zinc-blende Ge0.5Si0.5, fluorine interstitial, ordered model, q = +1 / r2SCAN (remark: its structure depends on the supercell's size) / distance from F to Si (the nearest Si) 1.69 Å / distance from F to Ge (the nearest Ge) 1.98 Å / distance from F to Ge (the 2nd nearest Ge) 3.01 Å / distance from F to Si (the 2nd nearest Si) 3.11 Å / distance from F to Ge (the 3rd nearest Ge) 3.16 Å / distance from F to Si (the 3rd nearest Si) 3.19 Å